## MgCd4S5 in I-4
r2SCAN+rVV10 results
incompressibility: 62 GPa

## La₂ScAs₂ in P4/mbm
r2SCAN+rVV10 results
incompressibility: 73 GPa

## Lu₃(SeO₃)₄F in P6₃
DFT-r2SCAN results
incompressibility: 52 GPa

## FeTe in Cmme
r2SCAN+rVV10 results
incompressibility: 24 GPa

## SrYCoO₄ in I4mm
r2SCAN+U results
incompressibility: 171 GPa

## LiSr₂CoN₂ in P4₂/mnm
DFT-r2SCAN results
incompressibility: 70 GPa

## CdBeTe2 in Cm
r2SCAN+rVV10 results
incompressibility: 50 GPa

## YAsO₃ in R3m
DFT-r2SCAN results
incompressibility: 74 GPa

## Ti₂NbAlC in P4/mmm
DFT-r2SCAN results
incompressibility: 175 GPa

## ZrNbW in Imma
DFT-r2SCAN results
incompressibility: 181 GPa

## Zr₂PdCu₃Al₂ in P3m1
DFT-r2SCAN results
incompressibility: 142 GPa

## ErPt₃ in Pm-3m
DFT-r2SCAN results
incompressibility: 196 GPa